Calculated properties

Within GGA-PBE, the point defect V(Sn)[0] (3-fold site) in Mg2Sn2As3 in No. 160 (28-atom cell) is found to have a density of states within about 0.4 eV of the Fermi level of 0.348 states/eV per atom. The point defect In(Ta) in TaWS2Se2 in No. 187 (1 in 4) was studied in PBE+D3(BJ), where its density of states within about 0.4 eV of the Fermi level equals 0.276 states/eV per atom.